Simulation summary

[r²SCAN+rVV10] OH/4H-SiC(0001) (1 OH on every top-layer Si), C atom (bonded to 3 H and Al; one of 2 alike) of intact adsorbed AlMe2Cl, adsorbed at an areal density of 1.02/nm² (remark: an idealized termination): shortest C-H bond distance = 1.09 Å, length of the longest carbon–hydrogen bond = 1.10 Å, r(C-Al) = 1.95 Å, vertical distance above the highest heavy atom of the adsorbate-free surface = 2.7 Å
[rev-vdW-DF2] *Zn(C2H5)2F → *Zn(C2H5)2 + *F over Mo(110) (remark: this method missed its lab check; a bond is so stretched that an adsorbate may be little more than its pieces; the path may not begin at the reactant's pose; no saddle was found on the path): E_max(proposed path) − E(adsorbed reactant) = 0.00 eV